Computed values

crystal & symmetry & case & theory & remark & result \\
\hline
amorphous In-Ga-Zn oxide (In:Ga:Zn = 1:3:2) & - & O atom (bonded to 1 Ga and 2 Zn; 2.89 Å from the defect) at an O vacancy (charge 0; the missing O was bonded to 2 In and 1 Ga; nearest metals Ga at 1.6 Å, In at 1.7 Å, In at 2.2 Å, Zn at 2.7 Å and Ga at 2.7 Å) & LAK on r2SCAN geometries & such values missed their lab check; a learned potential made the glass & nuclear quadrupole coupling constant C_Q of ¹⁷O 4.65 MHz \\
wurtzite AlN & P63mc & vacancy of Al, charge -2, spin 1/2, about Cs symmetry, nucleus: Al with 4 N at 1.80 to 1.93 Å, 3.76 Å from the atom with the most spin, mean of 4 alike & PBEsol on HSE06 geometries & the isotropic part lacks core polarization & a$_{iso}$(²⁷Al) -3.72 MHz; ²⁷Al anisotropic hyperfine constant b (A∥ = a + 2b) 0.23 MHz \\
Cl⁺ fragment ion production via e⁻ + Si(CF$_{3}$)Cl$_{3}$ → Si(CF$_{3}$)Cl$_{2}$ + Cl⁺ + 2e⁻ in the gas phase & - & - & ωB97M-V//ωB97X-D3(BJ) & not checked against measurements & thermodynamic threshold (T = 0 K) 17.79 eV \\
Ti-doped antipolar orthorhombic Pbca HfO$_{2}$ with 6.25% of the cation sites occupied by Ti & - & epitaxially strained to the (111) plane of the polar phase at +1% biaxial strain, in its own lowest-energy orientation, single Hf$_{30}$Ti$_{2}$O$_{64}$ SQS & r²SCAN & not checked against measurements & theoretical band gap E$_{g}$ (counting any defect levels) 3.30 eV \\
ZrO$_{2}$/SiO$_{2}$/Si(001) & - & Si atom (bonded to 4 O at 1.61 to 1.65 Å; 2.5 Å into the amorphous SiO2 from the Si/SiO2 interface at the channel's lower face) in a stack & HSE06 ΔSCF & atoms' shifts narrowly missed their lab check; one small model of the interface; the frozen core made Si's shifts 12% too large in test molecules; includes this model's interface dipole & silicon 2p binding energy minus its average over the interior of the Si layer 3.16 eV \\
amorphous ternary oxide containing indium and zinc in a mole ratio of 1 to 5 & - & O atom (bonded to 1 In and 3 Zn; 2.51 Å from the defect) at interstitial H (charge -1; as H on metal; nearest metals Zn at 1.7 Å, Zn at 1.9 Å, In at 2.5 Å, Zn at 2.6 Å and Zn at 2.7 Å) & r²SCAN & not checked against measurements; a learned potential made the glass; usually not the lowest form at this charge; without the cell's charged background, about 0.2 eV higher per unit of positive charge; with the core hole its sign may differ & initial-state O 1s core-level binding energy shift relative to the O average in the defect-free film 0.19 eV; O 1s binding energy shift in the initial-state approximation, relative to the same atom without the defect -0.10 eV \\
baddeleyite-type hafnia & - & Hf vacancy paired with H at an interstitial site ($\mathrm{V_{Hf}}$–$\mathrm{H_{i}}$), charge -3, C1 symmetry, local vibrational mode: the 2nd highest of 2, a bend or wag of H across its bond to O & PBEsol at r2SCAN's lattice & - & ν$_{harm}$ 1046 cm^-1 \\
Si(001)-(2×1):H surface with SB steps of the nonrebonded type, bare only at the reaction site & - & reaction SiH2Cl2(g) → SiHCl2* + H* (dissociative adsorption) at two neighbouring atoms of a step's edge (bare Si and bare Si), 4.73 nm² slab cell & r2SCAN+rVV10 & - & d(Si–Si) at the TS (bond formed) 3.35 Å; transition-state interatomic distance of the H–Si bond made in the reaction 1.82 Å; transition-state interatomic distance of the Si–H bond broken in the reaction 1.58 Å; lower bound on the size of the imaginary frequency along the reaction coordinate at the TS 47 cm^-1 \\
MgPd$_{5}$P & P4/mmm & - & r²SCAN & not checked against measurements & aa component of the squared intraband plasma frequency, (ħω_p,aa)² 15.5 eV²; cc component of the squared intraband plasma frequency, (ħω_p,cc)² 21.9 eV² \\
gaseous MoHF4 & - & - & PBE0-D3(BJ) & - & Mo-H bond length (central atom to ligand) 1.658 Å; minimum Mo-F distance from the central atom to a ligand 1.795 Å; longest Mo–F distance from central atom to ligand 1.870 Å; intrinsic atomic orbital charge on the central Mo 1.86 e; central-atom Mo charge from Bader charge analysis 2.59 e \\
α-cristobalite SiO$_{2}$(101) surface with 4.9 single silanol groups per nm² & - & C atom (in C7H12HfN; bonded to 3 H and N; C-N 1.46 Å) of the adsorbed product of the step O-Hf(C5H5)(NMe2)2* + H2 → O-HfH(C5H5)(NMe2)* + HNMe2 (earlier: HfCp(NMe2)3 binds at O-H and loses NMe2 as HNMe2), θ = 0.61 nm⁻² & r2SCAN ΔSCF on r2SCAN+rVV10 geometries & its lab check passed, but had no case like this; the product may have lower forms & C 1s binding energy (referenced to the vacuum level of the adsorbate-free surface, calibrated to one measured line) 291.41 eV \\
dissociation of an isolated AsHF molecule into AsF and H⁻ upon capture of a free electron & - & - & PBE0-D3(BJ)//ωB97X-D3(BJ) & not checked against measurements & thermodynamic threshold (T = 0 K) 2.14 eV \\